Computed values

r2SCAN run on Y-Sc-Ni-Al compound YScNi2Al4 in Amm2 finished: atomic volume = 16.7 Å³ per atom